Simulation summary

TiHfSe4, freestanding sheet; DFT (PBE); E_vac − EF: 5.31 eV
TaMoS4, sheet, +1% uniaxial strain in its plane, at right angles to a shortest lattice vector, other dimensions held; DFT (PBE); E_vac − EF: 5.98 eV
InAuSe2, freestanding sheet; DFT (PBE) (remark: doubtful); E_vac − EF: 4.56 eV
WTaS2Se2, freestanding sheet, uniaxial ΔL/L0 = +0.8% along the in-plane direction orthogonal to a shortest lattice vector; DFT (PBEsol) (remark: doubtful); E_vac − EF: 5.61 eV
Hf4Se3S3Te2, sheet, on the lattice of Pt4Se3S3Te2; PBE+D3(BJ) (remark: doubtful); E_vac − EF: 5.04 eV
TaS2, sheet, -1.2% biaxial strain in its plane; DFT (PBEsol); E_vac − EF: 5.91 eV
Mo2WNbS5Se3, freestanding sheet, isotropic in-plane strain of +2%; DFT (PBE) (remark: doubtful); E_vac − EF: 5.64 eV
ReMoSe4, freestanding sheet, uniaxial strain of +2.25% parallel to the shortest primitive vector; DFT (r2SCAN); E_vac − EF: 4.39 eV
Mn4Se3Te, sheet; DFT (PBEsol) (remark: doubtful); E_vac − EF: 4.18 eV
TaSe2, freestanding sheet, uniaxial strain of +0.75% parallel to the shortest primitive vector; DFT (PBE); E_vac − EF: 5.39 eV
TaWSe2Te2, freestanding sheet; RPBE (remark: doubtful); E_vac − EF: 4.48 eV
PbGeCTe, freestanding sheet, isotropic in-plane strain of +2%; DFT (LDA) (remark: doubtful); E_vac − EF: 3.79 eV
Nb2S3Se, freestanding sheet; DFT (LDA) (remark: doubtful); E_vac − EF: 6.17 eV
W2ReMoO8, sheet, +0.75% biaxial strain in its plane; DFT (LDA); E_vac − EF: 5.20 eV
W3NbSe8, freestanding sheet, in the NbW3S8 lattice; DFT (PBE); E_vac − EF: 5.24 eV
WS2, sheet, +1% biaxial strain in its plane; DFT (PBEsol); E_vac − EF: 5.66 eV